* cyclo-CCHCHCHCH adsorbed on Ir(111): rev-vdW-DF2 shortest bond from adsorbate C to surface Ir 2.04 Å, longest C-C bond length within the adsorbate 1.52 Å, longest C-H bond length within the adsorbate 1.10 Å